[a learned potential (on structures that it relaxed and DFT didn't)] Al3VO6 in R3, ion: Cu, by: interstitial, directions: 1: ML-potential diffusion barrier for interstitial copper along the most favourable path = 2.33 eV